Calculated properties

Mg2SeTe(11-20) surface [R3m], film 19.7 angstroms in thickness
functional: revTPSS
remark: doubtful: it includes the strain energy of another functional's geometry
surface formation energy: 0.35 J m⁻²

MoNi8(100) surface [I4/mmm], film 11.2 angstroms in thickness
functional: MACE-MPA-0 (machine-learned potential)
surface formation energy: 2.70 J m⁻²

WMoPt4 [P4/mmm], (110) surface, 3.9 Å film
functional: HISS+SOC
remark: doubtful: it includes the strain energy of another functional's geometry
surface formation energy: 2.70 J m⁻²

Ru4Ni(010) surface [Immm], film 7.4 angstroms in thickness
functional: HSE06 hybrid DFT
remark: doubtful: it includes the strain energy of another functional's geometry
surface formation energy: 3.19 J m⁻²

Sc5Se4S(110) surface [I4/m], film 12.0 angstroms in thickness
functional: PET-MAD-S 1.6 (machine-learned potential)
surface formation energy: 0.73 J m⁻²

Ru3Co2Ni [P3m1], (11-20) surface, 5.3 Å film
functional: r2SCAN meta-GGA
remark: doubtful
surface formation energy: 2.84 J m⁻²

USbS [P4/nmm], (100) surface, 4.0 Å film
functional: HSE06 hybrid DFT
remark: doubtful: it includes the strain energy of another functional's geometry
surface formation energy: 0.51 J m⁻²

Zr2TiRuN4(010) surface [P21/m], film 8.0 angstroms in thickness
functional: HSE06 hybrid DFT
remark: doubtful: it includes the strain energy of another functional's geometry
surface formation energy: 2.50 J m⁻²

sodium nickel oxide (NaNiO2) [Pmmn], (100) slab, film 7.0 angstroms in thickness
functional: r²SCAN+rVV10
surface formation energy: 2.11 J m⁻²

Ca2Ru3O8(110) surface [C2/m], film 5.0 angstroms in thickness
functional: DFT (PBEsol)
surface formation energy: 1.05 J m⁻²

MgZrRuRh(110) surface [F-43m], film 6.7 angstroms in thickness
functional: SevenNet-0 (machine-learned potential)
surface formation energy: 1.76 J m⁻²

MoNi2Zn(110) surface [P4/mmm], film 7.4 angstroms in thickness
functional: PET-OMat-S (machine-learned potential)
surface formation energy: 2.16 J m⁻²